1. Al self-interstitial diffusion along the Σ5(210)[001] symmetric tilt grain boundary of CsCl-type NiAl: RPBE (remark: not checked against measurements; a path might leave an antisite behind; may depend on the cell's width; the defect's lowest form includes an antisite, and might come apart) migration barrier in the easiest direction minus the bulk's 0.54 eV, migration barrier in the easiest direction minus the bulk's, plus the segregation energy -3.02 eV
2. diffusion of the Al vacancy along the Σ3 (111)[1-10] symmetric tilt grain boundary in CsCl-type RuAl: RPBE (remark: not checked against measurements; not relaxed in its magnetic state) migration barrier in the easiest direction minus the bulk's -0.51 eV, migration barrier in the easiest direction minus the bulk's, plus the segregation energy -1.66 eV
3. diffusion of the Al interstitial or interstitialcy along the Σ19 (331)[1-10] symmetric tilt grain boundary in diamond-cubic Si, q = +1: HSE (remark: not checked against measurements; no finite-size charge correction; not relaxed in its magnetic state) migration barrier in the easiest direction minus the bulk's -0.51 eV